Calculated properties

Task: estimate the TPSS result for cubic ordered Si0.875Ge0.125 [P-43m] (remark: doubtful: it includes the strain energy of another functional's geometry).
Answer: energy of mixing from Ge and Si in the Fd-3m structure 11.26 meV/atom

Task: estimate the TPSS result for Si5Ge3 [P-43m] (remark: doubtful: it includes the strain energy of another functional's geometry).
Answer: energy of mixing from Ge and Si in the Fd-3m structure 31.52 meV/atom